Computed values

At the r²SCAN level, a (11-20) slab of TiNbGa (P63/mmc, no. 194) shows a γ_surf of 2.2 J/m².

According to r²SCAN, a (110) slab of Mo3Ni (Pm-3n, no. 223) (no spin) has a work function Φ of 4.3 eV.

According to RPA, on RPBE's structures, the (001) surface of ScMoB2 (Amm2) has a CO adsorption energy E_ads calculated within the random-phase approximation (RPA) of -2.46 eV.

According to r²SCAN, a (101) slab of L10 PdAg has a γ_surf of 1.2 J/m².